RuAl (CsCl-type) Σ9[1-10](221) STGB with Cl on Ru sites, areal solute density 1.25 atoms/nm² by RPBE (remark: not checked against measurements) → segregation energy from the same sort of site in bulk RuAl (negative if bound) (most stable site) -1.57 eV